DFT results

Formula & Symmetry & Functional & Result \\
\hline
ZnBeS$_{2}$ & I$\bar{4}$2d & SevenNet-l3i5 (machine-learned potential) & C$_{44}$ 52.60 GPa; VRH Poisson's ratio 0.285; polycrystalline P-wave velocity 6.190 km/s; shear sound speed (polycrystalline) 3.393 km/s; elastic-constant Debye temperature T$_{D}$ 437.3 K \\
hafnium ditelluride & P$\bar{3}$m1 & PET-OMAD-S (machine-learned potential) & C$_{44}$ 16.13 GPa; highest Gamma-point phonon wavenumber of the calculated cell 184.3 cm-1; VRH Poisson's ratio 0.202; polycrystalline P-wave velocity 2.561 km/s; shear sound speed (polycrystalline) 1.566 km/s; elastic-constant Debye temperature T$_{D}$ 167.6 K \\
Ca$_{4}$Se$_{3}$Te & I4/mmm & PET-MAD-S 1.6 (machine-learned potential) & C$_{44}$ 26.81 GPa; VRH Poisson's ratio 0.221; polycrystalline P-wave velocity 4.822 km/s; shear sound speed (polycrystalline) 2.886 km/s; elastic-constant Debye temperature T$_{D}$ 313.7 K \\
Ag2CdSiSe4 & I-42m & SevenNet-l3i5+D3(BJ) (machine-learned potential) & C$_{44}$ 10.52 GPa; VRH Poisson's ratio 0.420; polycrystalline P-wave velocity 3.475 km/s; shear sound speed (polycrystalline) 1.288 km/s; elastic-constant Debye temperature T$_{D}$ 148.2 K \\
BaSr2Y4O9 & R3 & SevenNet-l3i5 (machine-learned potential) & C$_{44}$ 35.36 GPa; highest Gamma-point phonon wavenumber of the calculated cell 615.2 cm-1; excess enthalpy over a mechanical mixture of R3 Sr$_{3}$Y$_{4}$O$_{9}$ and R3 Ba$_{3}$Y$_{4}$O$_{9}$ 1.691 meV per atom; VRH Poisson's ratio 0.306; polycrystalline P-wave velocity 5.830 km/s; shear sound speed (polycrystalline) 3.085 km/s \\
KTlSr2Br6 & R3 & PET-MAD-S 1.6 (machine-learned potential) & C$_{44}$ 8.67 GPa; VRH Poisson's ratio 0.357; polycrystalline P-wave velocity 2.657 km/s; shear sound speed (polycrystalline) 1.254 km/s; elastic-constant Debye temperature T$_{D}$ 123.7 K \\
HfMnIrRh & F-43m & HSE06 & C$_{44}$ 117.2 GPa; largest single-site spin moment (m$_{max}$) 4.344 μ_B; VRH Poisson's ratio 0.319; polycrystalline P-wave velocity 4.733 km/s; shear sound speed (polycrystalline) 2.439 km/s; elastic-constant Debye temperature T$_{D}$ 323.6 K \\
MgHgCd$_{2}$S$_{4}$ & R3m & PET-OMat-S (machine-learned potential) & C$_{44}$ 15.50 GPa; VRH Poisson's ratio 0.349; polycrystalline P-wave velocity 4.036 km/s; shear sound speed (polycrystalline) 1.943 km/s; elastic-constant Debye temperature T$_{D}$ 220.8 K \\